At the RPBE level, OH over W(110) half covered by a (2×1) O adlayer in threefold hollows (coverage 0.88 per nm², intact) shows a shortest bond from adsorbate O to surface W of 2.13 Å.